Calculated properties

| Formula | Symmetry | System | Method | Remark | Result |
|---|---|---|---|---|---|
| CoNiInSb | Pmma | - | DFT-HSE06 | - | DOS within ~0.4 eV of EF 0.351 states/eV per atom; spin polarization near the Fermi level 4.29 %; highest spin moment of any atom 1.686 μ_B |
| Ag2CdSnS2Se2 | Fmm2 | - | DFT (LDA) | doubtful: it includes the strain energy of another functional's geometry | E_f -0.31 eV atom⁻¹ |
| CsVSe3 (110) surface | C222_1 | 12.9 Å film | HISS | - | work function Φ 4.21 eV |
| SnCd2HgSe4 | I-4 | - | DFT (LDA) | - | calculated VBM–CBM gap 0.36 eV |
| ZrMnZn4 | F-43m | neutral manganese antisite on the zinc site, 24-atom cell, from the pure elements | r²SCAN+rVV10 | doubtful: it includes the strain energy of another functional's geometry | ΔEf -0.25 eV |
| TiNbSi4 | C2/m | (001) surface, 14.3 Å film | DFT (LDA) | - | DOS within ~0.2 eV of EF 0.467 states/eV per atom |
| TiVO4 (010) surface | P2_1/m | 5.5 Å film | HISS | doubtful | E_vac − E_CBM 4.20 eV |
| SrScIn | P4/nmm | - | PET-OMAD-S (machine-learned potential) | - | E_f -0.34 eV atom⁻¹ |
| InAl4As3Sb2 | Cm | - | rVV10 | doubtful: it includes the strain energy of another functional's geometry | E_f -0.29 eV atom⁻¹ |
| Y3Si4 | Cmcm | neutral neon in an interstitial position, 28-atom cell | DFT-r2SCAN | - | DOS within ~0.4 eV of EF 0.347 states/eV per atom |
| Os4Si3Ge | R3 | - | G0W0+BSE | - | median optical transition energy 3.402 eV |
| MgZr2N3 (001) surface | Pnma | 14.3 Å film | DFT-PBEsol | - | specific surface energy 2.55 J/m² |